Simulation summary

Formula	Space group	Case	Theory	Remark	Result
V3Au2	I4/mmm	neutral Au vacancy, 25-atom cell	r2SCAN	-	mean outward relaxation of the nearest neighbours around the defect -0.054 Å; maximum host-atom displacement 0.111 Å
Ba2YPdO6	#225	substitutional Zr on the Y site, 1 out of 4	MACE-MPA-0 (machine-learned potential)	-	energy of substitution -1.60 eV
Mg5Y	-	thin (101)-oriented layer, t_film ≈ 13 Å, surface ∥ parent {301}_tet, Ag replacing the outermost Mg	MGGAC	-	workfunction 3.81 eV
La2InSi2	#127	substitutional Ge on the Si site, 1 out of 12	N12	doubtful: it includes the strain energy of another functional's geometry	energy of substitution -0.09 eV
Hf4S5SeTe2	#6	-	LDA	-	theoretical VBM–CBM gap 0.00 eV
RaAs2O6	P-31m	(10-11) surface, 13.9 Å film	HISS	-	IP 8.33 eV
HfZr3Pd4Ge4	#8	-	HSE06	-	theoretical VBM–CBM gap 0.00 eV
Ti3VC2P2	P3m1	neutral C vacancy (next to 6 Ti), 32-atom cell	PBEsol	-	N(E) within ~0.4 eV of EF 0.469 states/eV per atom